Simulation summary

| crystal | space group | theory | ΔE_f [eV atom⁻¹] |
|---|---|---|---|
| MgSc5Ni3Au3 | #44 | PET-OMat-S (machine-learned potential) | -0.60 |